First-principles data

Task: estimate the r²SCAN result for the (110) surface of Co3PdNi2 (P4/mmm) (7.1 Å film).
Answer: net moment 1.3 μB/atom

Q: What does HSE06 give for La2Pd2Sn(100) surface (P4/mbm, no. 127) (film thickness 7.8 Å)?
A: The work function is 2.5 eV.